Computed values

With r2SCAN+rVV10, we obtain for SiHCl3 adsorbed on bare Pt(111) (coverage 0.94 per nm², intact) (remark: at best metastable, as a reacted form is lower in r2SCAN+rVV10) a min. nonbonded d(Cl···Pt), Cl in adsorbate, Pt in surface of 3.11 angstrom, a largest Δr(Si–Cl) upon adsorption of 0.004 angstrom and a largest Δr(Si–H) upon adsorption of 0.001 angstrom.